r2SCAN gives an In atom (bonded to 5 O; 2.76 Å from the defect) at interstitial H (charge -1; as a hydroxyl; nearest metals In at 2.5 Å, Zn at 2.6 Å, In at 2.8 Å, Zn at 2.8 Å and Zn at 2.8 Å) in a-InGaZnO$_4$ at a low density of 4.75 g/cm³ (remark: not checked against measurements; a learned potential made the glass; metals trap two of the electrons, and in HSE06 such forms are almost never as stable as charge +1; includes a lasting rearrangement of the glass; without the cell's charged background, about 0.2 eV higher per unit of positive charge; with the core hole its sign may differ) an initial-state In 1s binding-energy shift (relative to its element's mean in the defect-free film) of 0.79 eV and an initial-state In 1s binding-energy shift (relative to the same atom without the defect) of 0.28 eV.
r2SCAN gives an In atom (with a share of the trapped electrons; neighbours O at 2.01, 2.15 and 2.17 Å; nearest metal In at 2.73 Å; 5.79 Å from the defect) at interstitial H (charge -1; as a hydroxyl; nearest metals In at 2.6 Å, In at 2.7 Å, In at 2.8 Å, In at 2.9 Å and In at 3.0 Å) in amorphous In$_2$O$_3$ (a-In$_2$O$_3$) (remark: not checked against measurements; a learned potential made the glass; metals trap two of the electrons, and in HSE06 such forms are almost never as stable as charge +1; includes a lasting rearrangement of the glass; without the cell's charged background, about 0.2 eV higher per unit of positive charge; with the core hole its sign may differ) an initial-state In 1s binding-energy shift (relative to its element's mean in the defect-free film) of 0.58 eV and an initial-state In 1s binding-energy shift (relative to the same atom without the defect) of 0.01 eV.